DFT results

[PBE] BaRuO3 [Imma, #74], on the lattice of SrRuO3: density of states within about 0.4 eV of the Fermi energy = 0.598 states/eV per atom, spin polarization near EF = -2.65 %, largest single-site spin moment (m_max) = 0.788 μ_B
[r2SCAN] TiMoN [I4_1md, #109]: density of states within about 0.4 eV of the Fermi energy = 0.718 states/eV per atom
[PBEsol] K4CrPtF12 [R-3m], +1.5% biaxial strain in the (0001) plane (remark: doubtful): density of states within about 0.4 eV of the Fermi energy = 0.220 states/eV per atom, spin polarization near EF = 96.65 %
[r2SCAN] Sr3Hf2NbO9 [P4/mmm]: density of states within about 0.4 eV of the Fermi energy = 0.156 states/eV per atom
[PBEsol] HfZr2N3 [P-6m2]: density of states within about 0.4 eV of the Fermi energy = 0.255 states/eV per atom
[PBE+D3(BJ)] TaW2TiSe8 [Pmm2, #25]: density of states within about 0.4 eV of the Fermi energy = 0.506 states/eV per atom
[PBEsol] TaW2Mo2C5 [P-6m2, #187], P-6m2 order with 7% unlike pairs: density of states within about 0.4 eV of the Fermi energy = 0.296 states/eV per atom, total energy minus that of the P3m1 configuration in which 20% of pairs are unlike = -0.291 meV atom⁻¹
[r2SCAN] ordered Ta0.5Nb0.5Al3 [C2/m, #12], +3.6% biaxial strain in the (001) plane: density of states within about 0.4 eV of the Fermi energy = 0.165 states/eV per atom
[PBE] YPd3N2I2 [Cc, #9]: density of states within about 0.4 eV of the Fermi energy = 0.406 states/eV per atom
[PBEsol] ordered RuGe0.125Si0.875 [Cm, #8]: density of states within about 0.4 eV of the Fermi energy = 0.654 states/eV per atom
[PBEsol] MnFe2Ni9 [P4/mmm, #123], +0.8% biaxial strain in the (001) plane: density of states within about 0.4 eV of the Fermi energy = 0.806 states/eV per atom, spin polarization near EF = -36.10 %, largest single-site spin moment (m_max) = 3.145 μ_B, total energy per atom referenced to zero strain = 0.950 meV atom⁻¹, average in-plane stress (tensile positive) = 2.102 GPa
[rev-vdW-DF2] ordered NbS1.25Se0.75 [P3m1, #156], +1% biaxial strain in the (0001) plane (remark: doubtful): density of states within about 0.4 eV of the Fermi energy = 0.706 states/eV per atom
[r2SCAN] InSb5Al2N8 [I-4m2, #119]: density of states within about 0.4 eV of the Fermi energy = 0.400 states/eV per atom
[PBEsol] Nb2CN [Cmmm, #65], Cmmm order: density of states within about 0.4 eV of the Fermi energy = 0.398 states/eV per atom, energy relative to the ordered Amm2 structure = -6.888 meV atom⁻¹
[PBE] Pb3HfNb2O9 [Cmmm, #65], +2.4% biaxial strain in the (001) plane: density of states within about 0.4 eV of the Fermi energy = 0.323 states/eV per atom, average in-plane stress (tensile positive) = 7.145 GPa
[rev-vdW-DF2] Sn2MgO3 [Cmme]: density of states within about 0.4 eV of the Fermi energy = 0.049 states/eV per atom
[PBEsol] CrSn2 [Fddd, #70] (remark: not the ground state): density of states within about 0.4 eV of the Fermi energy = 0.872 states/eV per atom, spin polarization near EF = 22.81 %, largest single-site spin moment (m_max) = 1.558 μ_B
[PBEsol] Li6Pb5Al [P3m1], on the lattice of Li6In5Al: density of states within about 0.4 eV of the Fermi energy = 0.280 states/eV per atom
[PBE] VHf3S4Se4 [P-3m1, #164]: density of states within about 0.4 eV of the Fermi energy = 0.257 states/eV per atom, spin polarization near EF = 58.59 %, largest single-site spin moment (m_max) = 1.564 μ_B
[PW91] LuBa2Cu3O6 [P4/mmm, #123], +2.4% uniaxial strain along [001] (remark: doubtful): density of states within about 0.4 eV of the Fermi energy = 0.270 states/eV per atom
[LDA] CoAl [R-3m], spins alternating (10-11) planes: density of states within about 0.4 eV of the Fermi energy = 1.114 states/eV per atom, largest single-site spin moment (m_max) = 0.000 μ_B
[r2SCAN+D3(BJ)-ATM] PdAu4Cu3Sn4 [C2/m, #12]: density of states within about 0.4 eV of the Fermi energy = 0.311 states/eV per atom
[RPBE+SOC] Ga3N2P [P6_3mc, #186]: density of states within about 0.4 eV of the Fermi energy = 0.059 states/eV per atom
[PBE] Hf2TiVO8 [C2/m, #12], -2.4% biaxial strain in the (001) plane (remark: doubtful): density of states within about 0.4 eV of the Fermi energy = 0.270 states/eV per atom, spin polarization near EF = 97.93 %
[r2SCAN] spinel CuRh2Se4: density of states within about 0.4 eV of the Fermi energy = 0.448 states/eV per atom
[PBE] HfReS2Te2 [Imm2, #44], +1% biaxial strain in the (001) plane: density of states within about 0.4 eV of the Fermi energy = 0.480 states/eV per atom, total energy per atom referenced to zero strain = 1.329 meV atom⁻¹, average in-plane stress (tensile positive) = 0.749 GPa
[r2SCAN] TaNSe [P2_1/c, #14], -0.8% uniaxial strain along [010]: density of states within about 0.4 eV of the Fermi energy = 0.114 states/eV per atom
[PBE] Zr10CrSb5 [I422], +2% uniaxial strain along [110]: density of states within about 0.4 eV of the Fermi energy = 0.840 states/eV per atom
[PBEsol] MnFeIn4O8 [F-43m, #216], +2% biaxial strain in the (001) plane, other dimensions held (remark: not the ground state; doubtful): density of states within about 0.4 eV of the Fermi energy = 0.235 states/eV per atom, spin polarization near EF = -90.09 %
[PBE] RuPtCu2Al8 [C2], -0.5% biaxial strain in the (001) plane: density of states within about 0.4 eV of the Fermi energy = 0.452 states/eV per atom, total energy per atom referenced to zero strain = 0.332 meV atom⁻¹, average in-plane stress (tensile positive) = -0.621 GPa
[PBE] NbW3S2Se6 [Cm], +0.8% biaxial strain in the (001) plane (remark: doubtful: the average over energy may be far from the value at the Fermi level itself, and can even change the other way): density of states within about 0.4 eV of the Fermi energy = 0.269 states/eV per atom
[PBEsol] FeWN2 [P-6m2, #187]: density of states within about 0.4 eV of the Fermi energy = 0.555 states/eV per atom, largest single-site spin moment (m_max) = 2.392 μ_B